Calculated properties

| Compound | Symmetry | Method | Result |
|---|---|---|---|
| NH$_{4}$VP$_{2}$O$_{7}$ | P2$_{1}$/c, monoclinic | r²SCAN+U | opposite-spin valence band edge below the VBM 1.70 eV; width of the fully spin-polarized energy window above the CBM 1.28 eV |
| chalcopyrite CuGaTe2 | I-42d | r²SCAN+rVV10 | electric field gradient V$_{zz}$ at Cu 0.34 ×10²¹ V/m²; asymmetry parameter of the electric field gradient at Cu 0.00; magnitude of C$_{Q}$(Cu) 1.79 MHz; frequency of the uppermost Cu NQR line 0.893 MHz; electric field gradient V$_{zz}$ at Ga 0.00 ×10²¹ V/m²; electric field gradient V$_{zz}$ at Te -26.9 ×10²¹ V/m² |
| TiZrHf | P6$_{3}$/mmc, hexagonal | r2SCAN | Hf 5d orbital occupancy per atom 2.9; occupied Hf 5d band centre relative to E$_{F}$ -1.73 eV; Zr 4d orbital occupancy per atom 3.4; occupied Zr 4d band centre relative to E$_{F}$ -1.56 eV; Ti 3d orbital occupancy per atom 2.9; occupied Ti 3d band centre relative to E$_{F}$ -1.28 eV |
| CH$_{5}$S | Cc, monoclinic | r²SCAN+rVV10 | D(E$_{F}$) 0.032 per eV per atom |